DFT results

## amorphous indium gallium zinc oxide with an atomic ratio of In:Ga:Zn = 3:1:1, O atom (neighbours In at 2.06 Å (which has 7 O), In at 2.09 Å (6 O), In at 2.15 Å (5 O)), non-defective cell, melt-quench realization 1, spectrum broadened by 1 eV, photon energies calibrated using the experimental ZnO peak
r2SCAN with half a core hole results
remark: such values missed their lab check; a learned potential made the glass
X-ray absorption onset E_onset at the O K edge (0.25 Mb criterion): 530.83 eV
intensity-weighted mean energy of the O K-edge absorption (528–548 eV): 538.39 eV
location of the 1st of 4 maxima in the O K-edge absorption cross-section: 533.0 eV
energy of the 2nd of 4 maxima in the oxygen K-edge X-ray absorption spectrum: 537.8 eV
energy position of peak 3 of 4 in the O K-edge absorption spectrum: 540.7 eV
4th peak energy in O K-XANES (of 4 peaks): 547.1 eV

## amorphous In-Ga oxide (In:Ga = 1:1), O atom (of a hydroxyl; neighbours In at 2.07 Å (which has 4 O), In at 2.18 Å (5 O); H at 0.981 Å; 0.98 Å from the defect) at interstitial H (charge +1; as a hydroxyl; nearest metals In at 2.6 Å, In at 2.7 Å, Ga at 2.8 Å, In at 2.8 Å and Ga at 2.9 Å), 1 eV broadening, energy scale calibrated to ZnO's measured peak
r2SCAN with a full core hole results
remark: such values missed their lab check; a learned potential made the glass
X-ray absorption onset E_onset at the O K edge (0.25 Mb criterion): 532.55 eV
intensity-weighted mean energy of the O K-edge absorption (528–548 eV): 539.42 eV
location of the 1st of 2 maxima in the O K-edge absorption cross-section: 534.6 eV
energy of the 2nd of 2 maxima in the oxygen K-edge X-ray absorption spectrum: 538.7 eV

## low-density amorphous InGaZnO4 (4.75 g/cm³), O atom (neighbours Ga at 1.84 Å (which has 4 O), Ga at 1.88 Å (4 O), In at 2.25 Å (4 O)), non-defective cell, melt-quench realization 3, spectrum broadened by 1 eV, photon energies calibrated using the experimental ZnO peak
LAK with a full core hole on r2SCAN geometries results
remark: such values missed their lab check; a learned potential made the glass
X-ray absorption onset E_onset at the O K edge (0.25 Mb criterion): 532.22 eV
intensity-weighted mean energy of the O K-edge absorption (528–548 eV): 538.52 eV
location of the 1st of 2 maxima in the O K-edge absorption cross-section: 535.0 eV
energy of the 2nd of 2 maxima in the oxygen K-edge X-ray absorption spectrum: 538.1 eV

## amorphous indium gallium zinc oxide with an atomic ratio of In:Ga:Zn = 2:1:1, O atom (neighbours Ga at 1.87 Å (which has 5 O), In at 2.06 Å (6 O), In at 2.10 Å (5 O)), non-defective cell, melt-quench realization 3, spectrum broadened by 1 eV, photon energies calibrated using the experimental ZnO peak
r2SCAN with half a core hole results
remark: such values missed their lab check; a learned potential made the glass
X-ray absorption onset E_onset at the O K edge (0.25 Mb criterion): 531.58 eV
intensity-weighted mean energy of the O K-edge absorption (528–548 eV): 538.89 eV
location of the 1st of 3 maxima in the O K-edge absorption cross-section: 533.8 eV
energy of the 2nd of 3 maxima in the oxygen K-edge X-ray absorption spectrum: 535.8 eV
energy position of peak 3 of 3 in the O K-edge absorption spectrum: 539.1 eV

## amorphous indium gallium zinc oxide with an atomic ratio of In:Ga:Zn = 2:2:1, O atom (neighbours Zn at 1.94 Å (which has 4 O), Ga at 1.98 Å (5 O), Ga at 2.00 Å (5 O), In at 2.36 Å (6 O)), non-defective cell, melt-quench realization 4, spectrum broadened by 1 eV, photon energies calibrated using the experimental ZnO peak
r2SCAN with a full core hole results
remark: such values missed their lab check; a learned potential made the glass
X-ray absorption onset E_onset at the O K edge (0.25 Mb criterion): 532.80 eV
intensity-weighted mean energy of the O K-edge absorption (528–548 eV): 538.43 eV
photon energy at the only peak of the oxygen K-edge X-ray absorption spectrum: 534.9 eV

## amorphous In-Zn oxide (In:Zn = 1:1), O atom (neighbours Zn at 1.90 Å (which has 4 O), In at 2.23 Å (6 O), In at 2.31 Å (5 O), In at 2.32 Å (6 O)), defect-free, quenched sample 4, 1 eV broadening, energy scale calibrated to ZnO's measured peak
LAK with a full core hole on r2SCAN geometries results
remark: such values missed their lab check; a learned potential made the glass
X-ray absorption onset E_onset at the O K edge (0.25 Mb criterion): 531.21 eV
intensity-weighted mean energy of the O K-edge absorption (528–548 eV): 538.19 eV
location of the 1st of 3 maxima in the O K-edge absorption cross-section: 533.0 eV
energy of the 2nd of 3 maxima in the oxygen K-edge X-ray absorption spectrum: 537.9 eV
energy position of peak 3 of 3 in the O K-edge absorption spectrum: 539.3 eV

## amorphous indium gallium zinc oxide with an atomic ratio of In:Ga:Zn = 5:1:3, O atom (neighbours Zn at 1.92 Å (which has 4 O), In at 2.04 Å (6 O), In at 2.06 Å (6 O)), non-defective cell, melt-quench realization 4, spectrum broadened by 1 eV, photon energies calibrated using the experimental ZnO peak
LAK with a full core hole on r2SCAN geometries results
remark: such values missed their lab check; a learned potential made the glass
X-ray absorption onset E_onset at the O K edge (0.25 Mb criterion): 531.40 eV
intensity-weighted mean energy of the O K-edge absorption (528–548 eV): 538.46 eV
location of the 1st of 4 maxima in the O K-edge absorption cross-section: 533.1 eV
energy of the 2nd of 4 maxima in the oxygen K-edge X-ray absorption spectrum: 535.8 eV
energy position of peak 3 of 4 in the O K-edge absorption spectrum: 537.3 eV
4th peak energy in O K-XANES (of 4 peaks): 547.2 eV

## amorphous indium gallium zinc oxide with an atomic ratio of In:Ga:Zn = 5:1:6, O atom (neighbours Zn at 1.87 Å (which has 4 O), In at 2.03 Å (5 O), In at 2.14 Å (6 O); 2.9 Å from the defect) at an O vacancy (charge +2; the missing O was bonded to 2 In and 1 Ga; nearest metals In at 2.2 Å, Ga at 2.5 Å, Zn at 3.2 Å, Zn at 3.3 Å and In at 3.3 Å), broadened by 1 eV, energy scale aligned to the experimental peak of ZnO
r2SCAN with a full core hole results
remark: such values missed their lab check; a learned potential made the glass; includes a lasting rearrangement of the glass
X-ray absorption onset E_onset at the O K edge (0.25 Mb criterion): 531.36 eV
intensity-weighted mean energy of the O K-edge absorption (528–548 eV): 538.66 eV
location of the 1st of 3 maxima in the O K-edge absorption cross-section: 533.5 eV
energy of the 2nd of 3 maxima in the oxygen K-edge X-ray absorption spectrum: 540.6 eV
energy position of peak 3 of 3 in the O K-edge absorption spectrum: 546.4 eV

## amorphous indium gallium zinc oxide with an atomic ratio of In:Ga:Zn = 4:1:1, O atom (of those within 4 Å) whose 1s level changes most at an O vacancy (charge +2)
r2SCAN with half a core hole results
remark: such values missed their lab check; a learned potential made the glass; some sites include a lasting rearrangement of the glass
⟨E_onset⟩ of the O K edge (mean of 3 sites coordinated to 3 In, σ_abs = 0.25 Mb, broadening 1 eV, aligned to exp. ZnO peak): 530.81 eV
intensity-weighted mean energy of O K-edge absorption in the 528–548 eV range, averaged over 16 sites, with spectra broadened by 1 eV and calibrated to the measured peak of ZnO: 538.50 eV
minimum over 16 sites of the intensity-weighted mean energy of the O K-edge absorption in the 528–548 eV range, with 1 eV broadening and calibration to the measured ZnO peak: 538.04 eV
O K-edge absorption centroid (528–548 eV, 1 eV broadening, calibrated to the measured ZnO peak, maximum over 16 sites): 539.17 eV
1-sigma spread of the intensity-weighted mean energy of the O K-edge absorption over 16 sites: 0.32 eV
E_centroid (O K-edge XAS, 528–548 eV, 1 eV broadening, calibrated to expt. ZnO peak, avg. of the 3 sites bonded to 2 In + 1 Ga): 538.55 eV

## a-Ga2O3, mean spectrum of 8 random O atoms, non-defective cell, melt-quench realization 1, spectrum broadened by 1 eV, photon energies calibrated using the experimental ZnO peak
r2SCAN with a full core hole results
remark: such values missed their lab check; a learned potential made the glass
X-ray absorption onset E_onset at the O K edge (0.25 Mb criterion): 532.99 eV
intensity-weighted mean energy of the O K-edge absorption (528–548 eV): 539.00 eV
location of the 1st of 2 maxima in the O K-edge absorption cross-section: 534.8 eV
energy of the 2nd of 2 maxima in the oxygen K-edge X-ray absorption spectrum: 538.0 eV

## amorphous indium gallium zinc oxide with an atomic ratio of In:Ga:Zn = 1:1:2, O atom (neighbours In at 2.12 Å (which has 6 O), Zn at 2.14 Å (5 O), In at 2.16 Å (5 O), Zn at 2.17 Å (5 O)), non-defective cell, melt-quench realization 2, spectrum broadened by 1 eV, photon energies calibrated using the experimental ZnO peak
LAK with a full core hole on r2SCAN geometries results
remark: such values missed their lab check; a learned potential made the glass
X-ray absorption onset E_onset at the O K edge (0.25 Mb criterion): 531.30 eV
intensity-weighted mean energy of the O K-edge absorption (528–548 eV): 538.09 eV
location of the 1st of 3 maxima in the O K-edge absorption cross-section: 535.3 eV
energy of the 2nd of 3 maxima in the oxygen K-edge X-ray absorption spectrum: 538.3 eV
energy position of peak 3 of 3 in the O K-edge absorption spectrum: 545.3 eV

## amorphous In-Ga-Zn oxide (In:Ga:Zn = 1:3:2), O atom (neighbours Ga at 1.85 Å (which has 4 O), Ga at 1.86 Å (4 O), In at 2.15 Å (5 O)), defect-free, quenched sample 3, 1 eV broadening, energy scale calibrated to ZnO's measured peak
r2SCAN with half a core hole results
remark: such values missed their lab check; a learned potential made the glass
X-ray absorption onset E_onset at the O K edge (0.25 Mb criterion): 532.70 eV
intensity-weighted mean energy of the O K-edge absorption (528–548 eV): 539.19 eV
location of the 1st of 2 maxima in the O K-edge absorption cross-section: 535.5 eV
energy of the 2nd of 2 maxima in the oxygen K-edge X-ray absorption spectrum: 538.1 eV

## amorphous InZnO_x (In/Zn = 1/3), O atom (of those within 4 Å) whose 1s level changes most at an O vacancy (charge +2)
r2SCAN with half a core hole results
remark: such values missed their lab check; a learned potential made the glass; some sites include a lasting rearrangement of the glass
⟨E_onset⟩ of the O K edge (mean of 3 sites coordinated to 4 Zn, σ_abs = 0.25 Mb, broadening 1 eV, aligned to exp. ZnO peak): 531.22 eV
intensity-weighted mean energy of O K-edge absorption in the 528–548 eV range, averaged over 16 sites, with spectra broadened by 1 eV and calibrated to the measured peak of ZnO: 538.60 eV
minimum over 16 sites of the intensity-weighted mean energy of the O K-edge absorption in the 528–548 eV range, with 1 eV broadening and calibration to the measured ZnO peak: 537.99 eV
O K-edge absorption centroid (528–548 eV, 1 eV broadening, calibrated to the measured ZnO peak, maximum over 16 sites): 539.09 eV
1-sigma spread of the intensity-weighted mean energy of the O K-edge absorption over 16 sites: 0.31 eV
E_centroid (O K-edge XAS, 528–548 eV, 1 eV broadening, calibrated to expt. ZnO peak, avg. of the 4 sites bonded to 2 In + 2 Zn): 538.35 eV

## amorphous In-Ga-Zn oxide (In:Ga:Zn = 1:1:4), O atom (neighbours Zn at 2.01 Å (which has 4 O), Zn at 2.02 Å (4 O), Zn at 2.05 Å (4 O), Zn at 2.07 Å (4 O); 1.93 Å from the defect) at an O vacancy (charge +2; the missing O was bonded to 4 Zn; nearest metals Zn at 2.0 Å, Zn at 2.1 Å, Zn at 2.2 Å, Zn at 2.8 Å and Zn at 3.3 Å), 1 eV broadening, energy scale calibrated to ZnO's measured peak
r2SCAN with a full core hole results
remark: such values missed their lab check; a learned potential made the glass
X-ray absorption onset E_onset at the O K edge (0.25 Mb criterion): 531.56 eV
intensity-weighted mean energy of the O K-edge absorption (528–548 eV): 538.53 eV
location of the 1st of 3 maxima in the O K-edge absorption cross-section: 534.5 eV
energy of the 2nd of 3 maxima in the oxygen K-edge X-ray absorption spectrum: 538.4 eV
energy position of peak 3 of 3 in the O K-edge absorption spectrum: 542.2 eV

## amorphous In-Ga oxide (In:Ga = 3:1), O atom (neighbours Ga at 1.86 Å (which has 4 O), In at 2.09 Å (6 O), In at 2.15 Å (6 O); 3.41 Å from the defect) at an O vacancy (charge +2; the missing O was bonded to 3 In and 1 Ga; nearest metals In at 2.4 Å, In at 2.4 Å, In at 2.7 Å, Ga at 3.0 Å and Ga at 3.5 Å), 1 eV broadening, energy scale calibrated to ZnO's measured peak
LAK with a full core hole on r2SCAN geometries results
remark: such values missed their lab check; a learned potential made the glass; includes a lasting rearrangement of the glass
X-ray absorption onset E_onset at the O K edge (0.25 Mb criterion): 531.84 eV
intensity-weighted mean energy of the O K-edge absorption (528–548 eV): 538.32 eV
location of the 1st of 2 maxima in the O K-edge absorption cross-section: 534.4 eV
energy of the 2nd of 2 maxima in the oxygen K-edge X-ray absorption spectrum: 537.7 eV

## amorphous indium gallium zinc oxide with an atomic ratio of In:Ga:Zn = 1:3:6, O atom (of those within 4 Å) whose 1s level changes most at an O vacancy (charge 0)
LAK with a full core hole on r2SCAN geometries results
remark: such values missed their lab check; a learned potential made the glass; some sites may ionize in a larger cell; some sites include a lasting rearrangement of the glass
O K-edge XAS onset energy averaged over 17 sites (at a cross section of 0.25 Mb, broadened by 1 eV, aligned to the experimental ZnO peak): 531.85 eV
17-site minimum of the O K-shell photoabsorption threshold E_th (0.25 Mb crossing, 1 eV smearing, calibrated to the experimental ZnO peak position): 530.56 eV
oxygen K-edge X-ray absorption threshold, highest of 17 sites, taken where the cross section reaches 0.25 Mb with 1 eV broadening and calibration against the measured peak of ZnO: 532.95 eV
1σ spread in the O K-edge onset energy across 17 sites: 0.63 eV
O K-edge absorption onset averaged over the 3 sites bonded to 2 Ga and 1 Zn (0.25 Mb threshold, 1 eV broadening, calibrated to the measured ZnO peak): 532.41 eV
O K-edge absorption onset averaged over the 6 sites bonded to 1 Ga and 3 Zn (0.25 Mb threshold, 1 eV broadening, calibrated to the measured ZnO peak): 531.96 eV